Computed values

Formula  Symmetry  Case  Theory  Remark  Substitution energy [eV]
monoclinic PtSTe  No. 6  P substituting for Te (site 1 of 4), 1 in 8  HSE06+D3(BJ)  -  0.0
InSnSb  P3m1  Zn substituting for In, 1 in 9  r2SCAN  doubtful  0.4
triclinic Cd₃Tl₂Sb₃  No. 2  Ga substituting for Cd (3-fold site), 1 in 12  PBEsol  -  0.3
chalcopyrite ZnGeP₂  No. 122  Sn substituting for Ge, 1 in 16  HSE06  doubtful: it includes the strain energy of another functional's geometry  0.2
L12 TiPd₃  -  Co substituting for Ti, 1 in 8  PET-OMat-S (machine-learned potential)  -  2.6
tetragonal Mg₂Cd₃HgTe₆  No. 115  In substituting for Mg, 1 in 8  r²SCAN+rVV10  doubtful  1.9
monoclinic Cs₂PdSb₂  No. 15  Pt substituting for Pd, 1 in 6  PBEsol  -  0.1
triclinic Sr₂ZnAsBi  No. 2  Cs substituting for Sr (3-fold site), 1 in 12  PBEsol  -  2.2
orthorhombic Mn₂HfWO₈  No. 65  F substituting for O (next to 2 Mn and 1 W), 1 in 16  r2SCAN  not the ground state; doubtful: it includes the strain energy of another functional's geometry  -0.9
hexagonal ordered Hf₀.₅Zr₀.₅Sb₀.₅As₀.₅  No. 186  Ta substituting for Zr, 1 in 8  PET-MAD-S 1.6 (machine-learned potential)  -  2.2
monoclinic Y₄SbAsSe₂  No. 10  Ga substituting for As, 1 in 4  HSE06  doubtful  2.1
monoclinic Li₂NiCuO₄  No. 10  Pt substituting for Ni, 1 in 4  LDA  doubtful: it includes the strain energy of another functional's geometry  0.8
hexagonal Y₂Co₁₂P₇  No. 174  Sc substituting for Y (15-fold site), 1 in 4  PET-OMat-S (machine-learned potential)  -  0.0
tetragonal CaMoO₄  No. 141  vanadium substituting for Mo, 1 in 6  PBEsol  -  1.1
rhombohedral HfZr₃WC₅  No. 160  Ta substituting for Hf, 1 in 4  PBEsol  doubtful: the cells may differ in a second way, such as a distortion that only some of them made, so their differences needn't come from the stated change  0.5
Mg2Pt9Ag  P4/mmm  Cu substituting for Mg, 1 in 4  vdW-DF-C09  doubtful: it includes the strain energy of another functional's geometry  2.0
CdI2-type HfTe₂  -  Sn substituting for Hf, 1 in 9  HSE06+D3(BJ)  -  3.1
MgScGa6  P4/mmm  Pb substituting for Ga (site 1 of 2), 1 in 24  r²SCAN+SOC  doubtful: it includes the strain energy of another functional's geometry  0.8
trigonal ordered In₀.₂₅Ga₀.₇₅Te₀.₇₅Se₀.₂₅  No. 156  Hg substituting for Ga (site 1 of 3), 1 in 12  LDA  doubtful: it includes the strain energy of another functional's geometry  0.8
orthorhombic Hf₃Pd₄Bi₂Sb₂  No. 42  Ta substituting for Hf (site 2 of 2), 1 in 9  r2SCAN  -  2.4
trigonal Nb₃Mo₃CN₅  No. 156  P substituting for C, 1 in 4  r²SCAN+D3(BJ)-ATM+SOC  doubtful: it includes the strain energy of another functional's geometry  2.3
TaCo2Al  Fm-3m  W substituting for Co, 1 in 16  PET-OMat-S (machine-learned potential)  -  1.7
tetragonal Nb₅Se₄  No. 87  Cl substituting for Se, 1 in 12  r²SCAN+SOC  doubtful: it includes the strain energy of another functional's geometry  1.1
monoclinic Sb₂AsS₂  No. 12  Ru substituting for Sb (3-fold site), 1 in 12  rVV10  -  1.7